{"compound": "Au₆Ag₂Ge", "space_group": "#65", "system": "(010) face, 14.1 Å thick film", "method": "hybrid DFT (HSE06)", "remark": "doubtful: it includes the strain energy of another functional's geometry", "surface energy γ [J m-2]": 0.9}
{"compound": "RhPd3As8", "space_group": "R-3", "system": "(0001) surface, 10.4 Å film", "method": "SevenNet-0 (machine-learned potential)", "remark": "doubtful: the cells may differ in a second way, such as a distortion that only some of them made, so their differences needn't come from the stated change", "surface energy γ [J m-2]": 0.7}
{"compound": "MgYRh4Sb2", "space_group": "R-3m", "system": "(11-20) surface, 8.9 Å film", "method": "hybrid DFT (HSE06)", "remark": "doubtful: it includes the strain energy of another functional's geometry", "surface energy γ [J m-2]": 1.2}
{"compound": "NaNiO2", "space_group": "Pmmn", "system": "(010) surface, 11.3 Å film", "method": "CHGNet 0.3.0 (machine-learned potential)", "surface energy γ [J m-2]": 0.3}